Simulation summary

According to SevenNet-0 (machine-learned potential), Cu2InAlO4 (R-3m) has a lowest Γ-point phonon frequency excluding acoustic modes (imaginary reported as negative) of 41.39 1/cm.
According to DFT-PBE, the WSiC2(11-20) surface (R3m) (4.7 Å thick) has a work function of 4.59 eV.
At the DFT-PBE level, CoAl6 (C2/m) shows a unit-cell edge length a of 11.96 Å, a unit-cell edge length b of 2.788 Å, a unit-cell parameter c of 6.661 Å, a ρ of 3.472 g/cm3, a mean nearest-neighbour distance of 2.615 Å and a β (conventional cell) of 108.0 degrees.
According to DFT (LDA), a slab cut parallel to the (100) plane of vanadium(IV) oxide (around 9 angstroms thick, outermost oxygen swapped out for sulfur) has an electronic DOS in a window of about ±0.2 eV centered on the Fermi energy of 0.513 states/eV per atom, a spin polarization around the Fermi energy of 51.17 % and a largest atomic spin magnetic moment of 0.965 μB.